{"compound": "Cu2BeGeS4", "space_group": "I-42m, #121", "system": "p-type transport", "method": "r²SCAN with spin–orbit coupling", "remark": "The undoped crystal's own electrons and holes change the coefficient by 10 μV/K or more up to 10¹⁸ per cm³ at 600 K and up to 10¹⁹ at 900 K, and the second set's often at heavier doping and lower temperature too. Those values, of which some even have their sign reversed, hang on the gap, and on giving electrons and holes the same relaxation time. r2SCAN usually makes a gap too narrow. HSE06 gives these bands a gap of 1.53 eV", "900 K Seebeck coefficient when doped to 1e+18 carriers per cubic centimeter [μV/K]": -39, "900 K Seebeck coefficient when doped to 1e+19 carriers per cubic centimeter [μV/K]": 408, "900 K Seebeck coefficient when doped to 1e+20 carriers per cubic centimeter [μV/K]": 328, "900 K Seebeck coefficient when doped to 1e+21 carriers per cubic centimeter [μV/K]": 164}
{"compound": "ZnSc2GeO6", "space_group": "R3, #146", "method": "r2SCAN", "C15 [GPa]": -0.1}